Simulation summary

Task: estimate the HSE06 hybrid DFT result for LaAuGa6 in P4/mmm (+2% biaxial strain in the (100) plane, other dimensions held).
Answer: density of states within about 0.2 eV of the Fermi energy 0.195 states/eV per atom, strain-induced change in total energy 8.688 meV per atom and average in-plane normal stress (+ tensile, − compressive) 3.358 GPa

Task: estimate the WC result for hexagonal ScHf5 in #189.
Answer: density of states within about 0.2 eV of the Fermi energy 0.701 states/eV per atom

Task: estimate the HSE06 hybrid DFT result for cubic Ru2AlSi in #225 (uniaxial strain ε = +0.5% along [110]).
Answer: density of states within about 0.2 eV of the Fermi energy 0.216 states/eV per atom, average Fermi velocity 10.46 10⁵ m/s, strain-induced change in total energy 0.270 meV per atom and uniaxial normal stress (compression negative) 1.522 GPa

Task: estimate the DFT (PBEsol) result for CaPdGa2Si in I4mm.
Answer: density of states within about 0.2 eV of the Fermi energy 0.341 states/eV per atom

Q: What does DFT (PBEsol) give for tetragonal Pd5In in #123 (using the Au5In cell parameters)?
A: The density of states within about 0.2 eV of the Fermi energy is 1.171 states/eV per atom, the unscreened plasma energy averaged over polarisation directions is 4.401 eV, the ħω_p,ab is 4.215 eV, the free-carrier plasma energy in the c direction is 4.752 eV, the ⟨ρλ⟩ (orientational average) is 10.26 10⁻¹⁶ Ω m² and the (ρλ)_ab is 9.550 10⁻¹⁶ Ω m².

Q: What does r²SCAN+SOC give for Ag3AuAl4 in P4/mmm?
A: The density of states within about 0.2 eV of the Fermi energy is 0.240 states/eV per atom.

Task: estimate the optB88-vdW result for Fe2Co3Si in P-3m1.
Answer: density of states within about 0.2 eV of the Fermi energy 0.997 states/eV per atom, degree of spin polarisation around E_F -62.55 % and highest spin magnetic moment among all atomic sites 2.704 μB

Task: estimate the DFT (PBEsol) result for TaPd2Al in P4/mmm (+2% biaxial strain in the (001) plane).
Answer: density of states within about 0.2 eV of the Fermi energy 0.616 states/eV per atom, average Fermi velocity 5.312 10⁵ m/s, strain-induced change in total energy 6.991 meV per atom and average in-plane normal stress (+ tensile, − compressive) 3.589 GPa